- AlMe2Cl adsorbed on bare Si(111), with adatoms and rest atoms (2×2), coverage 0.65 per nm², reacted: split into AlCH3Cl (on Si) and CH3 (on Si), 1 Al-C bond opened: HSE06-D3//r2SCAN+rVV10 (remark: the same calculation in r2SCAN+rVV10 missed its lab check; counts from the monomer, though the vapour can be largely dimers; other products may be lower) reactive adsorption energy relative to the gas-phase molecule (negative = exothermic) -2.97 eV
- InMe3 adsorbed on fluorinated bixbyite In2O3(111), with 3.4 bridging F per nm², coverage 0.56 per nm², reacted: split into InC2H6 (on F and O) and CH3 (on O), 1 In-C bond opened: r2SCAN+rVV10 (remark: not checked against measurements; electrons probably enter the slab's conduction band, so it's sensitive to the cell and method; other products may be lower) reactive adsorption energy relative to the gas-phase molecule (negative = exothermic) -1.80 eV
- H2O2 adsorbed on the clean Si-Co-Si-terminated CoSi2(111) surface, coverage 0.91 per nm², reacted: split into OH (on Si) and OH (on Co and Si), 1 O-O bond opened: r2SCAN+rVV10 (remark: not checked against measurements; other products may be lower) reactive adsorption energy relative to the gas-phase molecule (negative = exothermic) -5.66 eV
- SiCl4 on a hydroxylated hexagonal La2O3(0001) slab with 10.0 surface OH per nm², coverage 0.83 per nm², reacted: split into SiCl3 (on O) and Cl (on La), 1 Si-Cl bond opened: HSE06-D3//r2SCAN+rVV10 (remark: not checked against measurements; one of several forms of this termination; the surface is metastable, as it has a lower form; other products may be lower) reactive adsorption energy relative to the gas-phase molecule (negative = exothermic) -3.46 eV